Calculated properties

Sr2NiPd3As4 (P-4m2) by r2SCAN -> ε″ (interband, 0.5 eV) 77, ε″ (interband, 0.75 eV) 41, ε″ (interband, 1 eV) 36, ε″ (interband, 1.25 eV) 23, ε″ (interband, 1.5 eV) 12, ε″ (interband, 2 eV) 8.1
LaMgIn (P-62m) by r2SCAN -> La 5d PDOS at EF (states/eV/La atom) 0.23, La 4f PDOS at EF (states/eV/La atom) 0.023, In 5s PDOS at EF (states/eV/In atom) 0.001, In 5p PDOS at EF (states/eV/In atom) 0.11
Mo3Co2Cs2O12 (No. 19) by r²SCAN+U -> formation energy -1.95 eV per atom
Cu4DyBa2O8 (No. 65) by r2SCAN -> bulk modulus 119 GPa
SnPtNd (No. 189) by r2SCAN -> ε″ (interband, 0.5 eV) 14, ε″ (interband, 0.75 eV) 11, ε″ (interband, 1 eV) 19, ε″ (interband, 1.25 eV) 27, ε″ (interband, 1.5 eV) 27, ε″ (interband, 2 eV) 24
Pu2PaCs3Te6 (No. 12) by r²SCAN+rVV10 -> electronic density of states N(EF) with SO coupling 0.75 per eV per atom
Mg2RhPd (Fm-3m) by r2SCAN -> average Bader volume of Mg 5.3 Å^3, average Bader volume of Rh 25.4 Å^3, average Bader volume of Pd 24.4 Å^3
Ga3Ir4MnY2 (No. 115) by r2SCAN -> net magnetization 0.00 μB per atom